Computed values

* BaB₆O in P4/mmm: r²SCAN V/N 11 Å^3/atom
* Ti₉Co₈Sn₃C₆ in P4/mmm: r²SCAN V/N 12 Å^3/atom